Computed values

Ge2SbSe3 (P-1, no. 2), neutral Se vacancy (next to 3 Ge), 36 atoms per supercell, pure elements as reference | HSE06 (remark: doubtful: it includes the strain energy of another functional's geometry) | formation enthalpy: 1.43 eV
Sr3RhN3 (P63/m, no. 176), neutral Sr self-interstitial, 28 atoms per supercell, pure elements as reference | LDA (remark: doubtful: it includes the strain energy of another functional's geometry) | formation enthalpy: 0.67 eV